We ran DFT (r2SCAN) on the (001) surface plane of tetragonal YC2 (space group #139) (9.2 Å thin film) and found that its work function is 4.3 eV.
When a neutral Na vacancy defect (site 1 of 2) in Na2K3RbAs2 (space group #156) (vs. pure elements, 32 atoms/cell) is calculated with r2SCAN+rVV10, the formation energy is 1.4 eV.
We ran r2SCAN+D3(BJ)-ATM on a Sc-for-Ti substitution in TiHf2SiO8 (space group #119) (1 of 4 replaced) (remark: doubtful: the moment doesn't fit the electron count, so bands are partly filled on this k-mesh) and found that its net spin moment of the cell is 0.869 μB and its largest spin moment on one atom is 0.048 μB.
We ran hybrid DFT (HSE06) on the (001) surface plane of Pd8Pt (space group #139) (7.8 Å thin film) and found that its work function is 5.2 eV.
We ran hybrid DFT (HSE06) on the (001) surface plane of FeTlBr4 (space group #52) (10.1 Å thin film) (remark: not the ground state) and found that its ionization potential is 7.7 eV.
When SrPdIn2Ga2 (space group Cmc21) is calculated with hybrid DFT (HSE06), the density of states within about 0.4 eV of the Fermi level is 0.328 states/eV per atom, the shear modulus (Hill average) is 26.44 GPa, the Young's modulus (Hill average) is 68.28 GPa, the highest zone-centre vibration of the computed cell is 191.8 cm⁻¹, the energy of mixing from SrPdIn4 and SrPdGa4 in the Cmcm structure is 36.81 meV/atom and the Poisson's ratio (Hill average) is 0.291.
When the (010) surface plane of Ge3O4 (space group #55) (20.9 Å thin film) is calculated with DFT (r2SCAN), the ionization potential is 5.8 eV.
We ran r2SCAN+D3(BJ) on As substituting for S (site 5 of 5) in Hf2Zr2S5Se3 (space group P3m1) (1 in 15) and found that its lattice constant a is 3.707 Å, its lattice constant c is 23.80 Å, its mean distance from the doped site to its 3 nearest neighbours is 2.673 Å and its change in volume per atom is 0.093 %.
When the (100) surface plane of SnGa2Pt7 (space group #139) (8.1 Å thin film) is calculated with mBEEF, the work function is 5.1 eV.
When the (100) surface plane of PdY5Te4 (space group #87) (9.5 Å thin film) is calculated with DFT (r2SCAN) (remark: doubtful), the density of states within about 0.2 eV of the Fermi level is 0.691 states/eV per atom.
When the (101) surface plane of Zr2Ge (space group #140) (8.3 Å thin film) is calculated with PET-MAD-S 1.6 (machine-learned potential), the surface energy is 1.8 J/m².
We ran hybrid DFT (HSE06) on chalcopyrite GaCuTe2 (space group #122) and found that its onset of strong absorption (10 per μm) is 2.059 eV, its reflectance at 589 nm is 38.09 %, its refractive index at 589 nm is 4.139, its extinction coefficient at 589 nm is 0.575, its refractive index at 193 nm is 1.922 and its extinction coefficient at 193 nm is 2.081. Measurements on it find a refractive index of 3.3 (chalcopyrite).
We ran optPBE-vdW on a neutral Pd vacancy defect in Ni5Pd2Fe (space group #139) (vs. pure elements, 32 atoms/cell) (remark: doubtful: it includes the strain energy of another functional's geometry) and found that its formation energy is 0.8 eV.
We ran PET-OMAD-S (machine-learned potential) on the (010) surface plane of KCNSe (space group #57) (13.4 Å thin film) and found that its surface energy is 0.2 J/m².
When an ultrathin sheet of GeBiGaTe4 (space group #12) (layer number N = 1) is calculated with r2SCAN+SOC (remark: doubtful: it includes the strain energy of another functional's geometry), the formation energy is -0.1 eV per atom.
When a Ni-for-Ta substitution (site 2 of 2) in 4Hb-TaSe2 (1 of 12 replaced) is calculated with rVV10, the density of states within about 0.4 eV of the Fermi level is 0.591 states/eV per atom, the spin polarisation near the Fermi level is 1.94 % and the largest spin moment on one atom is 0.817 μB.
We ran hybrid DFT (HSE06) on SnRuMg2 (space group #194) (remark: doubtful: the average over energy may be far from the value at the Fermi level itself, and can even change the other way) and found that its density of states within about 0.4 eV of the Fermi level is 0.497 states/eV per atom.
When V4PdS8 (space group I-4m2) is calculated with DFT (LDA), the density of states within about 0.4 eV of the Fermi level is 0.947 states/eV per atom.
When ZrMgSb2 (space group #164) is calculated with PET-OMat-S (machine-learned potential), the elastic constant C44 is 47.05 GPa, the Poisson's ratio (Hill average) is 0.319, the longitudinal speed of sound in a polycrystal is 4.027 km/s, the transverse speed of sound in a polycrystal is 2.078 km/s and the elastic Debye temperature is 234.3 K.
When the (110) surface of Ti3Te4 (space group C2/m) (7.1 Å film) is calculated with DFT (LDA), the density of states within about 0.2 eV of the Fermi level is 0.971 states/eV per atom.
We ran hybrid DFT (HSE06) on SnRbCl2I (space group #11) and found that its calculated smallest direct gap is 2.655 eV.
We ran DFT (r2SCAN) on Ge substituting for Ga (site 4 of 4) in Ga2S3 (space group Cm) (1 in 12) and found that its lattice constant a is 16.13 Å, its lattice constant b is 3.713 Å, its lattice constant c is 8.972 Å, its mean distance from the doped site to its 4 nearest neighbours is 2.415 Å and its change in volume per atom is 1.008 %.
When Rh2MoZr3 (space group #164) is calculated with DFT (PBEsol), the density of states within about 0.4 eV of the Fermi level is 0.585 states/eV per atom.
When a neutral S vacancy (next to 2 Nb and 1 Ta) in Ta2NbMoS8 (space group Pmm2) (24-atom cell, from the pure elements) is calculated with rVV10, the formation energy is 2.6 eV.
We ran DFT (r2SCAN) on the (101) surface plane of Cu4Mg2Ca (space group #140) (11.1 Å thin film) and found that its calculated band gap is 0.0 eV.
When the (010) surface plane of BiAsS3 (space group #62) (5.7 Å thin film) is calculated with HISS, the electron affinity is 4.3 eV.
We ran optB86b-vdW on the (10-11) surface plane of SnMn (space group #191) (10.6 Å thin film) and found that its density of states within about 0.2 eV of the Fermi level is 0.744 states/eV per atom, its spin polarisation near the Fermi level is -41.42 % and its largest spin moment on one atom is 3.497 μB.
We ran SevenNet-l3i5 (machine-learned potential) on the (110) surface of Ag2Cu (space group Fmmm) (7.6 Å film) and found that its surface energy is 1.1 J/m².
We ran r2SCAN+rVV10 on the (100) surface plane of NbScSi (space group #129) (3.8 Å thin film) and found that its density of states within about 0.2 eV of the Fermi level is 1.037 states/eV per atom.
We ran DFT (r2SCAN) on La substituting for Mo in WC-type MoN (space group P-6m2) (25% La) and found that its lattice constant c is 2.988 Å, its mean distance from the doped site to its 6 nearest neighbours is 2.443 Å and its change in volume per atom is 19.68 %.
When Co2Ni2Ru3 (space group Cm) is calculated with DFT (PBEsol), the density of states within about 0.4 eV of the Fermi level is 1.368 states/eV per atom, the spin polarisation near the Fermi level is -3.23 % and the largest spin moment on one atom is 1.489 μB.
When the (110) surface plane of AlIn2As3 (space group #20) (11.3 Å thin film) is calculated with HISS, the calculated band gap is 1.5 eV.